Calculated properties

PbSnBa₄O₈ (space group Cmmm, no. 65) | SevenNet-l3i5 (machine-learned potential) (remark: doubtful: the cell and its end members may not have kept one structure) | ΔE_mix vs. I4/mmm Ba₂PbO₄ and I4/mmm Ba₂SnO₄: 1.874 meV atom⁻¹